First-principles data

| Formula | Symmetry | Case | Method | Remark | Reduction of the lattice thermal conductivity at 300 K [%] | Added thermal resistivity at 300 K [m K/kW] |
|---|---|---|---|---|---|---|
| alpha-gallium nitride | - | manganese incorporated on the gallium sublattice, charge -1, 5 unpaired electrons, no free-carrier scattering, 1e20 defects/cm³, averaged over directions | PBEsol (partly with r²SCAN force constants) + T-matrix and Boltzmann transport | the same calculation in r2SCAN missed its lab check on dopants that give free carriers; the defect's scattering is probably a little low; leaves out scattering by the defect's spin or reorientation | 30 | 1.9 |
| alpha-alumina | #167 | iron incorporated on the aluminum sublattice, charge +2, 3 unpaired electrons, no free-carrier scattering, 1e20 defects/cm³, averaged over directions | r²SCAN + T-matrix and Boltzmann transport | this method missed its lab check on dopants that give free carriers; the defect's scattering is probably a little low; leaves out scattering by the defect's spin or reorientation | 15 | 4.4 |
| 4H-silicon carbide | #186 | tantalum incorporated on the carbon sublattice, 4H polytype, quasi-cubic (k) C site, charge +1, Ta relaxed off the site, no free-carrier scattering, 1e20 defects/cm³, averaged over directions | r²SCAN + T-matrix and Boltzmann transport | this method missed its lab check on dopants that give free carriers; the defect's scattering is probably a little low | 76 | 7.6 |
| ZnInGaO4 | R3m | vacancy on O's site, ordered model, (1 Ga + 3 In)-coordinated O site, charge +2, no free-carrier scattering, 1e20 defects/cm³, averaged over directions | PBEsol (partly with r²SCAN force constants) + T-matrix and Boltzmann transport | the same calculation in r2SCAN missed its lab check on dopants that give free carriers; the defect's scattering is probably a little low; the real, disordered material conducts heat much less well; probably a little high, from the phonon mesh; a lower structure may have been missed; this charge state may not be the stable one | 16 | 8.2 |